Compound & Symmetry & Case & Theory & Total (electronic + ionic) dielectric constant & measured \\
\hline
matlockite-type CaFCl & - & at 10 GPa & PBEsol & 7.6 & - \\
Al3PAs2 & Imm2 & - & r2SCAN & 10.0 & - \\
orthorhombic CsNaCl₂ & Cmcm & - & PBEsol & 6.6 & - \\
wurtzite aluminium nitride & P6₃mc & - & LDA & 8.4 & static permittivity = 8.9 (at 1 GHz) \\